We ran DFT-r2SCAN on Cu2FeAlO4 [P-3m1] and found that its net spin moment is 0.62 μ_B/atom.